First-principles data

rhombohedral ordered AlAs0.5Sb0.5 (#160) (uniaxially strained by +2% along [11-20]) was studied in GGA-PBEsol, where its energy relative to the unstrained cell equals 2.691 meV/atom and its uniaxial stress, positive in tension equals 1.663 GPa.

Within PET-MAD-S 1.6 (machine-learned potential), In3PSb2 (I-4m2) is found to have a formation energy of -0.24 eV/atom.